Computed values

Ti2MoNi in P4/mmm, No. 123 / WC / density of states within about 0.2 eV of the Fermi level: 0.936 states/eV per atom / mean Fermi velocity: 2.919 10⁵ m/s